Formula	Symmetry	Case	Method	Remark	Result
MgCu$_{4}$Sn	No. 216	-1% biaxial strain in the (001) plane	HSE06	-	density of states within about 0.2 eV of the Fermi energy 0.121 states/eV per atom; strain energy per atom 1.594 meV/atom; average of the two in-plane principal stresses (tension taken as positive) -1.868 GPa
Ni$_{5}$Al$_{3}$	No. 65	+2% biaxial strain in the (010) plane	r2SCAN	-	density of states within about 0.2 eV of the Fermi energy 0.454 states/eV per atom; strain energy per atom 6.777 meV/atom; average of the two in-plane principal stresses (tension taken as positive) 4.479 GPa
WRu2Li	Fm-3m	-	LDA	-	density of states within about 0.2 eV of the Fermi energy 0.698 states/eV per atom; average Fermi velocity 4.169 10⁵ m/s
SrZn2GeSi	I4mm	-	r2SCAN	-	density of states within about 0.2 eV of the Fermi energy 0.167 states/eV per atom; ħω_p (directional average) 3.848 eV; in-plane Drude plasma frequency 4.195 eV; Drude plasma frequency for light polarized along c 3.040 eV; (ρλ)_avg over directions 29.02 10⁻¹⁶ Ω m²; bulk resistivity × MFP, basal plane 25.34 10⁻¹⁶ Ω m²
ScAgGa2	P4/mmm	-	optB86b-vdW	-	density of states within about 0.2 eV of the Fermi energy 0.509 states/eV per atom; average Fermi velocity 6.338 10⁵ m/s
NbW3CN3	Pmm2	-	r2SCAN-L	-	density of states within about 0.2 eV of the Fermi energy 0.409 states/eV per atom
Ge8SiC	Imm2	-3.6% biaxial strain in the (001) plane	LDA	-	density of states within about 0.2 eV of the Fermi energy 0.110 states/eV per atom
Zr$_{6}$HfAl	No. 187	-	r2SCAN	-	density of states within about 0.2 eV of the Fermi energy 0.733 states/eV per atom
La$_{2}$Y$_{2}$Ge$_{2}$O	No. 139	-	LAK	doubtful: the average over energy may be far from the value at the Fermi level itself, and can even change the other way	density of states within about 0.2 eV of the Fermi energy 0.937 states/eV per atom
ScPdAg	No. 107	-	r2SCAN	-	density of states within about 0.2 eV of the Fermi energy 0.564 states/eV per atom; average Fermi velocity 4.495 10⁵ m/s; ħω_p (directional average) 4.595 eV; in-plane Drude plasma frequency 4.469 eV; Drude plasma frequency for light polarized along c 4.837 eV; (ρλ)_avg over directions 12.14 10⁻¹⁶ Ω m²
SnCd$_{3}$SSe$_{3}$	No. 160	on the lattice of SnGe3SSe3	PBEsol	-	density of states within about 0.2 eV of the Fermi energy 0.133 states/eV per atom
Sc$_{2}$ZrIn	No. 123	-1% biaxial strain in the (001) plane	r2SCAN	-	density of states within about 0.2 eV of the Fermi energy 0.863 states/eV per atom; average Fermi velocity 3.107 10⁵ m/s; strain energy per atom 1.221 meV/atom; average of the two in-plane principal stresses (tension taken as positive) -0.689 GPa
CaRh$_{2}$TlSn	No. 107	at 5 GPa	r2SCAN+rVV10+SOC	-	density of states within about 0.2 eV of the Fermi energy 0.401 states/eV per atom
Zr2Ag3	P4/nmm	+2% biaxial strain in the (100) plane, other dimensions held	mBEEF	-	density of states within about 0.2 eV of the Fermi energy 0.600 states/eV per atom
AuGaSn	F-43m	-	PBEsol	-	density of states within about 0.2 eV of the Fermi energy 0.336 states/eV per atom; average Fermi velocity 10.64 10⁵ m/s; Voigt–Reuss–Hill shear modulus 12.86 GPa; Hill-averaged Young's modulus 36.62 GPa; C$_{11}$ 98.20 GPa; C$_{12}$ 70.97 GPa
CoGe$_{2}$Al$_{6}$	No. 189	-	HSE06	-	density of states within about 0.2 eV of the Fermi energy 0.158 states/eV per atom